Computed values

cesium silver antimonide (Cs$_2$AgSb) (Cmcm, no. 63)
functional: r²SCAN+rVV10 shifted to the HSE06 gap
refractive index n$_a$ at 589 nm: 2.73
n (E ∥ b, λ = 589 nm): 3.75
refractive index n in the crystallographic c direction at λ = 589 nm: 3.47

Ba-Zn-Sn compound Ba$_2$ZnSn$_2$ (C2/m, no. 12)
functional: r2SCAN
CIELAB lightness L*: 78
CIE a*: 0.00
yellowness (b*): 0.00
C* value in CIELAB color space: 0.00